r²SCAN run on CaPt₂ZnH in P4/mmm, #123 finished: energy above competing phases = 110 meV/atom, states at Fermi level = 0.24 per eV per atom